Computed values

| Compound | Symmetry | System | Method | Remark | Result |
|---|---|---|---|---|---|
| Zn<sub>7</sub>S<sub>3</sub>Se<sub>4</sub> | Imm2, No. 44 | - | HSE06 | - | calculated E<sub>g</sub> 2.58 eV |
| YTa7O19 | P-6c2 | +1% biaxial strain in the (0001) plane | r2SCAN+rVV10 | - | calculated E<sub>g</sub> 3.77 eV |
| Al<sub>5</sub>Co<sub>4</sub>W | P4/mmm, No. 123 | - | r2SCAN | - | spin polarization near E<sub>F</sub> 30.85 %; Hill-averaged shear modulus G<sub>H</sub> 113.0 GPa; VRH-averaged elastic modulus E 283.4 GPa; elastic constant C<sub>11</sub> 347.1 GPa; elastic constant C<sub>12</sub> 97.55 GPa; elastic constant C<sub>13</sub> 146.4 GPa |
| Au<sub>2</sub>Cs<sub>4</sub>SbP | Amm2, No. 38 | - | r2SCAN | - | E<sub>f</sub> -0.61 eV atom⁻¹ |
| NaAgBaSe<sub>2</sub> | Cmme, No. 67 | - | HSE06 | - | electron effective mass m* 0.18 m₀ |
| A15 AuTa<sub>3</sub> | - | - | vdW-DF-cx | - | electronic DOS in a window of about ±0.2 eV centered on the Fermi energy 1.417 states/eV per atom |
| SnTa<sub>3</sub>O<sub>8</sub> | P2, No. 3 | - | r2SCAN | - | reflectivity at 589 nm 15.41 %; optical constant n at 589 nm 2.274; k (589 nm) 0.187; optical constant n at 193 nm 2.152 |
| Au<sub>2</sub>In<sub>3</sub>Cu<sub>2</sub> | C2/m, No. 12 | - | PBEsol | - | volume 18.0 Å^3/atom |
| AsSeBr | P6<sub>3</sub>mc, No. 186 | - | r2SCAN+D4 | - | electron effective mass m* 0.43 m₀ |
| Co<sub>2</sub>FeB<sub>4</sub> | Immm, No. 71 | - | HSE06 | - | net spin moment 0.56 μ_B/atom |
| InCoZrMg | F-43m, No. 216 | lattice parameters set to MgZrIrIn values | LDA | - | bulk modulus B 94 GPa |
| BiInRbH | P3m1, No. 156 | - | MS2 | - | volume 30.9 Å^3/atom |
| PtTi<sub>2</sub>S<sub>6</sub> | P-3m1, No. 164 | - | HSE06+D3(BJ) | - | calculated smallest direct gap 0.896 eV |
| TiVN2 | R-3m | +1.2% uniaxial strain along [11-20] | GFN1-xTB (tight binding) | - | energy relative to the unstrained structure 1.042 meV atom⁻¹; longitudinal stress in uniaxial tension (+) or compression (−) 2.804 GPa |
| Pd<sub>6</sub>Zn<sub>2</sub>B | Fm-3m, No. 225 | - | PET-MAD-S 1.6 (machine-learned potential) | - | polycrystalline longitudinal elastic wave velocity v<sub>l</sub> 4.698 km/s; transverse elastic wave velocity in the polycrystal 2.375 km/s; Debye temperature from elastic constants 328.4 K |
| AlGaFe | I4mm, No. 107 | P = 4 GPa | PET-OMat-S (machine-learned potential) | - | volume 12.6 Å^3/atom |
| Ta<sub>2</sub>MgO<sub>6</sub> | C2/m, No. 12 | - | PBEsol | - | k (193 nm) 1.507 |
| Sn<sub>2</sub>MnIn<sub>2</sub>S<sub>6</sub> | C2/m, No. 12 | - | PBEsol | - | net spin moment 0.43 μ_B/atom |
| Au<sub>3</sub>CuNi<sub>8</sub> | P-6m2, No. 187 | - | PBEsol | - | reflectivity at 589 nm 65.11 %; optical constant n at 589 nm 2.275; k (589 nm) 3.919; optical constant n at 193 nm 1.403; k (193 nm) 1.663 |
| V<sub>2</sub>MgP<sub>2</sub>O<sub>10</sub> | C2/m, No. 12 | uniaxial strain ∥ [010]: +1% | PBEsol | - | net spin moment 0.13 μ_B/atom |
| NaAlAsH | P63mc | - | PBEsol | - | cell parameter a 3.982 Å; length of lattice vector c 10.77 Å; crystallographic density D<sub>x</sub> 2.828 g/cm3; nearest-neighbor distance averaged over all atoms 2.059 Å |
| Ca<sub>2</sub>KCsP<sub>2</sub> | P4mm, No. 99 | - | r2SCAN | - | volume 33.4 Å^3/atom |
| TaLuO<sub>4</sub> | I4<sub>1</sub>/amd, No. 141 | - | DD-PBE0 | - | onset energy of strong light absorption (abs. coeff. 10/μm) 7.518 eV; reflectivity at 589 nm 9.695 %; optical constant n at 589 nm 1.904; k (589 nm) 0.000; optical constant n at 193 nm 2.267; k (193 nm) 0.000 |
| Cs₃TaO₂S₂ | #44 | - | PET-MAD-S 1.6 (machine-learned potential) | doubtful: it relaxed to a cell whose proportions differ from the given one's by over 8% | frequency of the lowest Γ-point optical mode (negative values denote imaginary frequencies) -58.08 1/cm |